Compound & Space group & Case & Functional & Remark & Result \\
\hline
orthorhombic tantalum(IV) sulfide & Fmm2 & initial structure Fmm2 & r2SCAN+D3(BJ) & - & density of states N(E) averaged over approximately EF ± 0.4 eV 0.610 states/eV per atom \\
monoclinic Nb8Ni3Ru & C2/m & - & HSE & - & density of states N(E) averaged over approximately EF ± 0.4 eV 0.729 states/eV per atom \\
Sr3Cd2SnGe & C2/m & - & r²SCAN & - & density of states N(E) averaged over approximately EF ± 0.4 eV 0.475 states/eV per atom; total energy with respect to the Imm2-ordered phase -3.281 meV per atom \\
AgSb2Br12 & P-1 & - & r2SCAN+D3(BJ) & - & density of states N(E) averaged over approximately EF ± 0.4 eV 0.421 states/eV per atom; arithmetic mean of the Voigt and Reuss shear moduli 7.93 GPa; polycrystalline Young's modulus (Hill) 20.25 GPa; ν (Hill average) 0.276 \\
tetragonal Fe2Pd9Bi & I4/mmm & at 10 GPa & GGA-PBEsol & not the ground state & density of states N(E) averaged over approximately EF ± 0.4 eV 0.878 states/eV per atom; spin polarisation of the electronic states near the Fermi level -45.89 %; largest local magnetic moment (spin contribution) 3.327 μB \\
BaSrMn4O8 & P-31m & - & BEEF-vdW & - & density of states N(E) averaged over approximately EF ± 0.4 eV 0.376 states/eV per atom; spin polarisation of the electronic states near the Fermi level 97.94 %; largest local magnetic moment (spin contribution) 3.577 μB \\
tetragonal CoPt2Pd5 & I4/mmm & moments aligned ferromagnetically & r²SCAN & - & density of states N(E) averaged over approximately EF ± 0.4 eV 1.149 states/eV per atom; spin polarisation of the electronic states near the Fermi level -37.93 %; largest local magnetic moment (spin contribution) 2.347 μB \\
trigonal Ni2Pd4Cu3Sn3 & P3m1 & at 6 GPa & rVV10 & - & density of states N(E) averaged over approximately EF ± 0.4 eV 0.462 states/eV per atom \\
orthorhombic Sc7Fe2Te2 & Imm2 & - & r²SCAN & - & density of states N(E) averaged over approximately EF ± 0.4 eV 0.689 states/eV per atom; spin polarisation of the electronic states near the Fermi level -3.12 %; largest local magnetic moment (spin contribution) 1.886 μB \\
monoclinic AlGaIn6N6Sb2 & Cm & in the unit cell of AlGaIn6N6As2 & GGA-PBEsol & - & density of states N(E) averaged over approximately EF ± 0.4 eV 0.176 states/eV per atom \\
tetragonal Zr6Co4AgAu & I4/mmm & +1% strain along [001], no Poisson relaxation & HSE & - & density of states N(E) averaged over approximately EF ± 0.4 eV 0.845 states/eV per atom \\
hexagonal Sc2Co3Al & P6_3/mmc & - & GGA-PBEsol & - & density of states N(E) averaged over approximately EF ± 0.4 eV 1.183 states/eV per atom; arithmetic mean of the Voigt and Reuss shear moduli 57.69 GPa; polycrystalline Young's modulus (Hill) 153.4 GPa; C11 262.2 GPa; C12 90.86 GPa; C13 99.68 GPa \\
orthorhombic MgAgZn2Se4 & Ama2 & - & GGA-PBEsol & - & density of states N(E) averaged over approximately EF ± 0.4 eV 0.380 states/eV per atom; total energy with respect to the I-42m-ordered phase -12.46 meV per atom \\
MgTi2O4 spinel & Fd-3m & -3.6% biaxial strain parallel to (111) & LAK & - & density of states N(E) averaged over approximately EF ± 0.4 eV 0.583 states/eV per atom \\
MnNi4Ge6 & I-42m & - & GGA-PBEsol & - & density of states N(E) averaged over approximately EF ± 0.4 eV 0.487 states/eV per atom; spin polarisation of the electronic states near the Fermi level -15.45 %; arithmetic mean of the Voigt and Reuss shear moduli 41.25 GPa; polycrystalline Young's modulus (Hill) 111.5 GPa; C11 181.6 GPa; C12 110.9 GPa \\
monoclinic Mn2Pd8Ga & C2/m & - & r²SCAN & not the ground state & density of states N(E) averaged over approximately EF ± 0.4 eV 0.518 states/eV per atom; spin polarisation of the electronic states near the Fermi level -3.00 %; largest local magnetic moment (spin contribution) 4.007 μB \\
triclinic C12H8Br2AuN4 & P-1 & at 5 GPa & MS-PBEl & doubtful: the average over energy may be far from the value at the Fermi level itself, and can even change the other way & density of states N(E) averaged over approximately EF ± 0.4 eV 0.104 states/eV per atom \\
Al6PSb5 & Pmmm & - & WC & - & density of states N(E) averaged over approximately EF ± 0.4 eV 0.475 states/eV per atom \\
trigonal Sn3Pb2Si & P3m1 & - & GGA-PBEsol & - & density of states N(E) averaged over approximately EF ± 0.4 eV 0.207 states/eV per atom \\
trigonal ZrSnPt3Se10 & P3m1 & +0.8% biaxial strain parallel to (0001) & LDA & - & density of states N(E) averaged over approximately EF ± 0.4 eV 0.220 states/eV per atom \\
hexagonal HfNbCS & P-6m2 & - & LDA & - & density of states N(E) averaged over approximately EF ± 0.4 eV 0.343 states/eV per atom \\
trigonal Ta2MoSi2C5 & P3m1 & - & r²SCAN & - & density of states N(E) averaged over approximately EF ± 0.4 eV 0.376 states/eV per atom \\
tetragonal Hf5SnSi2 & I4/mcm & - & GGA-PBEsol & - & density of states N(E) averaged over approximately EF ± 0.4 eV 0.863 states/eV per atom \\
tetragonal Mg2ZnBN3 & I4/mmm & - & LDA & - & density of states N(E) averaged over approximately EF ± 0.4 eV 0.120 states/eV per atom \\